Formula, Symmetry, Theory, Density [g cm⁻³], Energy above the convex hull of competing phases [meV per atom]
Gd2Ni2O5, No. 55, r2SCAN+U, 7.93, 122